According to HSE06 hybrid DFT, CdNb₂O₆ (C2/m) has a theoretical energy gap of 4.83 eV.

According to r2SCAN meta-GGA, Zr₄O₂SbS (P6̄m2) has a ρ of 7.037 g/cm³, an average nearest-neighbor distance of 2.430 angstrom, a length of lattice vector a of 3.471 angstrom, a lattice parameter c of 12.45 angstrom and a mean distance between the oxygen site and the 6 closest atoms of 2.302 angstrom.

According to r2SCAN meta-GGA, WGeO₄ (Pnna) (+2% (001) biaxial strain) has a harmonic mean of the directional hole effective masses of 2.461 m_e, an E_strained − E_unstrained of 5.663 meV atom⁻¹ and an average in-plane normal stress (+ tensile, − compressive) of 3.660 GPa.

At the r2SCAN meta-GGA level, BaMoO₄ (I4₁/a) (P = 16 GPa) shows a mean atomic volume of 14.1 Å3/atom.

According to DFT (PBEsol), FePt2Ga (I4/mmm) (+2% uniaxial strain along [001], other dimensions held) has a local orbital moment on the most magnetic species of 0.028 μB, an E_strained − E_unstrained of 4.649 meV atom⁻¹ and a σ_uniaxial (tensile > 0) of 5.595 GPa.

According to r2SCAN meta-GGA, TiNbCo₅Ni (Pmm2) (remark: doubtful) has a net spin moment of 0.45 μ_B/atom.

At the vdW-DF level, Ga₆AlP₃As₄ (Imm2) (remark: doubtful: it includes the strain energy of another functional's geometry) shows a heat of formation of -0.38 eV atom⁻¹.

According to DFT-LDA, ZrMo2O8 (C2/m) (remark: doubtful: it includes the strain energy of another functional's geometry) has a heat of formation of -2.75 eV atom⁻¹.